Calculated properties

unsupported (010) nanosheet comprising 6 cationic layers of orthorhombic Pca21-HfO$_{2}$, polar axis c, 2×1 cell, bare, doped with 2 Al for Hf and 1 O vacancy per 53 Å² cell, dopants in the middle layers by r²SCAN on r²SCAN+rVV10 geometries (remark: not checked against measurements; the doped film is only metastable; its sign can depend on which middle layer the dopants took) → vacuum-level step of the doped film minus that of the undoped film (each as the originally higher-level face minus the other) 0.25 eV
7-cation-layer free-standing (0001) slab of hexagonal wurtzite ZnO (P63mc), 2×2 cell, with 2 × (OH⁻ added on the positive face and H⁺ added on the negative face), doped with 1 Be for Zn per 36 Å² cell, dopants in the outermost cation layer at the polarization's negative face by r²SCAN+rVV10 (remark: not checked against measurements; sensitive to the arrangement of H) → doping-induced change in the vacuum level difference (positive polar surface minus negative polar surface) 0.06 eV
a free-standing (001) film of 6 cation layers cut from polar orthorhombic (Pca21) Hf0.5Zr0.5O2, polar axis c, Hf and Zr in alternate planes, 1×2 cell, with 2 × (OH⁻ added on the positive face and H⁺ added on the negative face), doped with 2 Ga for Hf and 1 O vacancy per 53 Å² cell, dopants in the outermost cation layer at the polarization's negative face by r²SCAN+rVV10 (remark: not checked against measurements; includes a lasting rearrangement of the host; sensitive to the arrangement of H) → doping-induced change in the vacuum level difference (positive polar surface minus negative polar surface) 0.02 eV
unsupported (001) nanosheet comprising 6 cationic layers of orthorhombic Pca21-Hf$_{0.5}$Zr$_{0.5}$O$_{2}$, polar axis c, Hf and Zr in alternate planes, 1×2 cell, with 2 × (OH⁻ added on the positive face and H⁺ added on the negative face), doped with 2 Nd for Hf and 1 O vacancy per 53 Å² cell, dopants in the middle layers by r²SCAN+rVV10 (remark: not checked against measurements; the doped film is only metastable; includes a rearrangement of a face; sensitive to the arrangement of H; its sign can depend on which middle layer the dopants took) → doping-induced change in the vacuum level difference (positive polar surface minus negative polar surface) -1.16 eV
unsupported (111) nanosheet comprising 6 cationic layers of orthorhombic Pca21-Hf$_{0.5}$Zr$_{0.5}$O$_{2}$, polar axis c, Hf and Zr in alternate planes, 1×2 cell, with 2 × (OH⁻ added on the positive face and H⁺ added on the negative face), doped with 1 Si for Hf per 91 Å² cell, dopants in the middle layers by LDA on r²SCAN+rVV10 geometries (remark: not checked against measurements; sensitive to the arrangement of H; its sign can depend on which middle layer the dopants took) → doping-induced change in the vacuum level difference (positive polar surface minus negative polar surface) 0.01 eV
a free-standing (111) film of 6 cation layers cut from polar orthorhombic (Pca21) HfO2, polar axis c, with 1 × (OH⁻ added on the positive face and H⁺ added on the negative face), doped with 1 Si for Hf per 45 Å² cell, dopants in the middle layers by PBEsol on r²SCAN+rVV10 geometries (remark: not checked against measurements; sensitive to the arrangement of H; its sign can depend on which middle layer the dopants took) → doping-induced change in the vacuum level difference (positive polar surface minus negative polar surface) 0.32 eV
unsupported (111) nanosheet comprising 6 cationic layers of orthorhombic Pca21-HfO$_{2}$, polar axis c, with 1 × (OH⁻ added on the positive face and H⁺ added on the negative face), doped with 1 Ti for Hf per 45 Å² cell, dopants in the middle layers by LDA on r²SCAN+rVV10 geometries (remark: not checked against measurements; sensitive to the arrangement of H; its sign can depend on which middle layer the dopants took) → doping-induced change in the vacuum level difference (positive polar surface minus negative polar surface) -0.06 eV
unsupported (001) nanosheet comprising 6 cationic layers of orthorhombic Pca21-Hf$_{0.5}$Zr$_{0.5}$O$_{2}$, polar axis c, Hf and Zr in alternate planes, 1×2 cell, with 2 × (OH⁻ added on the positive face and H⁺ added on the negative face), doped with 2 In for Hf and 1 O vacancy per 53 Å² cell, dopants in the middle layers by PBEsol on r²SCAN+rVV10 geometries (remark: not checked against measurements; includes a rearrangement of a face; sensitive to the arrangement of H; its sign can depend on which middle layer the dopants took) → doping-induced change in the vacuum level difference (positive polar surface minus negative polar surface) -1.19 eV
a free-standing (111) film of 6 cation layers cut from polar orthorhombic (Pca21) Hf0.5Zr0.5O2, polar axis c, Hf and Zr in alternate planes, with 1 × (OH⁻ added on the positive face and H⁺ added on the negative face), doped with 1 Ti for Hf per 45 Å² cell, dopants in the outermost cation layer at the polarization's positive face by PBEsol on r²SCAN+rVV10 geometries (remark: not checked against measurements; sensitive to the arrangement of H) → doping-induced change in the vacuum level difference (positive polar surface minus negative polar surface) 0.09 eV
free-standing (101) slab of tetragonal (P42/nmc) Hf$_{0.5}$Zr$_{0.5}$O$_{2}$ with 6 cation layers, indexed on a 3.6 × 3.6 × 5.2 Å cell, Hf and Zr in alternate planes, with 2 H2O taken up on each face, doped with 2 La for Hf and 1 O vacancy per 45 Å² cell, dopants in the outermost cation layer at the face with the higher vacuum level before doping by r²SCAN on r²SCAN+rVV10 geometries (remark: not checked against measurements; includes a lasting rearrangement of the host; sensitive to the arrangement of H) → vacuum-level step of the doped film minus that of the undoped film (each as the originally higher-level face minus the other) -0.93 eV
7-cation-layer free-standing (0001) slab of hexagonal wurtzite AlN (P63mc), 2×2 cell, with 3 × (OH⁻ added on the positive face and H⁺ added on the negative face), doped with 1 Sc for Al per 33 Å² cell, dopants in the middle layers by LDA on r²SCAN+rVV10 geometries (remark: not checked against measurements; sensitive to the arrangement of H; its sign can depend on which middle layer the dopants took) → doping-induced change in the vacuum level difference (positive polar surface minus negative polar surface) -0.07 eV
free-standing (101) slab of tetragonal (P42/nmc) Hf$_{0.5}$Zr$_{0.5}$O$_{2}$ with 6 cation layers, indexed on a 3.6 × 3.6 × 5.2 Å cell, Hf and Zr in alternate planes, with 2 H2O taken up on each face, doped with 1 Sr for Hf and 1 O vacancy per 45 Å² cell, dopants in the middle layers by r²SCAN on r²SCAN+rVV10 geometries (remark: not checked against measurements; sensitive to the arrangement of H; its sign can depend on which middle layer the dopants took) → vacuum-level step of the doped film minus that of the undoped film (each as the originally higher-level face minus the other) -0.08 eV
free-standing (101) slab of tetragonal (P42/nmc) Hf$_{0.5}$Zr$_{0.5}$O$_{2}$ with 6 cation layers, indexed on a 3.6 × 3.6 × 5.2 Å cell, Hf and Zr in alternate planes, with 2 H2O taken up on each face, doped with 2 N for O and 1 O vacancy per 45 Å² cell, dopants in the second cation layer at the face with the higher vacuum level before doping by LDA on r²SCAN+rVV10 geometries (remark: not checked against measurements; includes a lasting rearrangement of the host; sensitive to the arrangement of H) → vacuum-level step of the doped film minus that of the undoped film (each as the originally higher-level face minus the other) -0.98 eV
free-standing (101) slab of tetragonal (P42/nmc) ZrO$_{2}$ with 6 cation layers, indexed on a 3.6 × 3.6 × 5.2 Å cell, with 2 H2O taken up on each face, doped with 2 Gd for Zr and 1 O vacancy per 45 Å² cell, dopants in the second cation layer by r²SCAN+rVV10 (remark: not checked against measurements; includes a lasting rearrangement of the host; sensitive to the arrangement of H) → change in vacuum-level offset upon doping (face nearer the dopants minus far face) -0.76 eV
a free-standing (111) film of 6 cation layers cut from polar orthorhombic (Pca21) ZrO2, polar axis c, with 1 × (OH⁻ added on the positive face and H⁺ added on the negative face), doped with 1 La for Zr and 1 interstitial H per 46 Å² cell, dopants in the middle layers by r²SCAN+rVV10 (remark: not checked against measurements; sensitive to the arrangement of H; its sign can depend on which middle layer the dopants took) → doping-induced change in the vacuum level difference (positive polar surface minus negative polar surface) -0.16 eV
a free-standing (001) film of 6 cation layers cut from monoclinic (P21/c) Hf0.5Zr0.5O2, Hf and Zr in alternate planes, 2×1 cell, bare, doped with 1 Ba for Hf and 1 O vacancy per 53 Å² cell, dopants in the middle layers by r²SCAN on r²SCAN+rVV10 geometries (remark: not checked against measurements; its sign can depend on which middle layer the dopants took) → vacuum-level step of the doped film minus that of the undoped film (each as the originally higher-level face minus the other) -0.60 eV
a free-standing (001) film of 6 cation layers cut from polar orthorhombic (Pca21) ZrO2, polar axis c, 1×2 cell, with 2 × (OH⁻ added on the positive face and H⁺ added on the negative face), doped with 1 Be for Zr and 1 O vacancy per 53 Å² cell, dopants in the middle layers by r²SCAN+rVV10 (remark: not checked against measurements; includes a rearrangement of a face; sensitive to the arrangement of H; its sign can depend on which middle layer the dopants took) → doping-induced change in the vacuum level difference (positive polar surface minus negative polar surface) -1.55 eV
7-cation-layer free-standing (0001) slab of hexagonal wurtzite GaN (P63mc), 2×2 cell, with 3 × (OH⁻ added on the positive face and H⁺ added on the negative face), doped with 1 Al for Ga per 35 Å² cell, dopants in the outermost cation layer at the polarization's positive face by r²SCAN+rVV10 (remark: not checked against measurements; sensitive to the arrangement of H) → doping-induced change in the vacuum level difference (positive polar surface minus negative polar surface) -0.06 eV